formula, symmetry, functional, remark, result, experiment
monoclinic Ru4GeSi3, Pm, DFT (PBE), doubtful: it includes the strain energy of another functional's geometry, enthalpy of formation -0.45 eV/atom, -
tetragonal tantalum tetrachloride (TaCl4), P4/mcc, DFT (r2SCAN), -, enthalpy of formation -1.43 eV/atom, "TaCl4 (phase not stated): formation enthalpy = -167.7 kcal/mol, or -1.454 eV/atom (298 K)"
monoclinic Ti2Zr3N5, C2/m, rev-vdW-DF2, -, calculated band-gap energy 0.00 eV, -
rhombohedral BiSr3NaO6, R-3c, WC, -, calculated band-gap energy 1.67 eV, -
Ni4Co4CN, P4/mmm, MACE-MPA-0 (machine-learned potential), without LO-TO splitting, maximum zone-center phonon frequency (no LO-TO splitting) 586 1/cm, -
MnFeCoNi, Pmm2, MACE-MPA-0 (machine-learned potential), -, G_VRH 72.13 GPa; E_Hill 182.4 GPa, MnFeCoNi (Fm-3m): shear modulus = 77 GPa (polycrystal)
orthorhombic Cr2OTeCl2, Pmm2, rev-vdW-DF2, -, enthalpy of formation -0.83 eV/atom, -
trigonal Cr4ZrHfN6, P3m1, DFT (PBE), -, net magnetization 0.84 μB/atom, -